Calculated properties

| formula | symmetry | case | theory | remark | result | expt. |
|---|---|---|---|---|---|---|
| 2H-silicon carbide(11$\bar{2}$0) | - | 4.6 Å film, hydrogen-capped | DFT (PBEsol) | - | centre-to-centre vertical distance between the film's highest and lowest atoms other than hydrogen 3.045 Å; closest contact distance among atoms other than hydrogen 1.871 Å | - |
| dibarium nitride (Ba$_{2}$N) | R$\bar{3}$m, No. 166 | (10$\bar{1}$1) facet, 10.1 Å film | DFT (r2SCAN) | - | electronic density of states near the Fermi level (within about 0.2 eV) 0.459 states/eV per atom | - |
| ordered Si$_{0.5}$Sn$_{0.5}$(010) | Cm, No. 8 | 4.2 Å film, hydrogen-capped | DFT (r2SCAN) | - | calculated minimum direct energy gap 2.038 eV | - |
| Ge2 N2 O1(010) | Cc, No. 9 | 5.4 Å film | HSE06@PBE | - | calculated minimum direct energy gap 4.093 eV | - |
| Ge1 Te4 Zr1(110) | Cmc2$_{1}$, No. 36 | 11.5 Å film | DFT (LDA) | - | ionization potential (IP) 4.94 eV | - |
| Ga2 La1 | P6/mmm, No. 191 | point defect N$_{i}^{0}$, 24-atom cell | DFT (LDA) | - | electronic density of states near the Fermi level (within about 0.4 eV) 0.438 states/eV per atom | - |
| WSSe | Cm | sheet, 2 layers | optB88-vdW | doubtful | electron affinity 3.69 eV | - |
| Fe3 Ni2(110) | I4/mmm, No. 139 | 5.3 Å film | DFT (PBEsol) | - | magnetic moment per atom 1.94 μB/atom | - |
| Ru4GeSi3 | R3 | As substituting for Ge, 1 in 4 | revTPSS | doubtful: it includes the strain energy of another functional's geometry | substitutional energy 0.64 eV | - |
| B2 Mg3 O6 | Pnnm, No. 58 | point defect Ca$_{Mg}$ (site 2 of 2), 1 in 12 | PBE0@PBE | - | calculated largest energy gap near the Fermi level 7.816 eV; calculated gap between the highest occupied and lowest unoccupied levels 7.816 eV | - |
| Co1 Ni1 Pd2(110) | Pmm2, No. 25 | 8.5 Å film | DFT (r2SCAN) | - | magnetic moment per atom 0.88 μB/atom | - |
| Si7C | R3 | - | DFT (PBE) | - | mixing enthalpy (reference states: Si and C, both in space group Ia$\bar{3}$) 49.59 meV/atom | - |
| orthorhombic tridymite (silicon dioxide) | C222$_{1}$, No. 20 | (110) facet, 13.2 Å film | HSEsol | - | ionization potential (IP) 7.68 eV | SiO2 (amorphous): ionisation energy = 9.4 eV |
| As1 Si1 Ta1 | P4/nmm, No. 129 | - | LAK | - | electronic density of states near the Fermi level (within about 0.4 eV) 0.229 states/eV per atom | - |
| ordered Hg$_{0.5}$Zn$_{0.5}$Se(11$\bar{2}$0) | R3m, No. 160 | 10.4 Å film | hybrid DFT (HSE06) | - | calculated E$_{gap}$ 1.71 eV | - |
| Cu1 Ga1 S1 Se1(010) | Cc, No. 9 | 15.4 Å film | DFT (PBEsol) | - | mean nearest-neighbour (NN) spacing 2.295 Å; slab thickness between the outermost nuclei 14.09 Å; min. internuclear distance 2.192 Å | - |
| Cl2 H4 Li1 Na1 O2 | Cmcm, No. 63 | - | SevenNet-0 (machine-learned potential) | - | θ$_{D}$^el 342.8 K | - |
| CoFe | Pm-3m | neutral Fe-on-Co antisite, 32-atom cell | DFT (PBEsol) | - | electronic density of states near the Fermi level (within about 0.4 eV) 0.713 states/eV per atom; spin polarization around the Fermi energy -50.99 %; total spin moment m$_{s}$ of the cell 71.59 Bohr magnetons; maximum spin magnetic moment on a single atom 2.701 Bohr magnetons | - |
| germanium(IV) nitride (Ge$_{3}$N$_{4}$) | P31c, No. 159 | point defect O$_{N}$ (site 4 of 4), 1 in 16 | SevenNet-l3i5+D3(BJ) (machine-learned potential) | - | substitutional energy -1.33 eV | - |
| In3Ga2AlP6 | C2 | (100) surface, 6.0 Å film | DFT (PBEsol) | - | calculated minimum direct energy gap 0.719 eV | - |
| Co2 Os1 | C2/c, No. 15 | - | DFT (PBEsol) | doubtful | mixing enthalpy (reference states: Os and Co, both in space group P63/mmc) 47.64 meV/atom | - |
| hafnium diselenide (HfSe$_{2}$) | - | point defect V$_{Se}^{0}$ in a sheet, under +1% of biaxial strain in its plane, 36-atom cell | hybrid DFT (HSE06) | doubtful | total spin moment m$_{s}$ of the cell 0.000 Bohr magnetons | - |
| YScAlN3 | P3m1 | neutral N vacancy (next to 3 Al and 3 Y), 24-atom cell, from the pure elements | PET-OMat-S+D3(BJ) (machine-learned potential) | - | defect formation enthalpy ΔH$_{f}$ 3.69 eV | - |
| PdNiSi2 | Pmm2 | - | SevenNet-l3i5 (machine-learned potential) | doubtful: it relaxed to a cell whose proportions differ from the given one's by over 8% | ΔE$_{f}$ -0.45 eV per atom | - |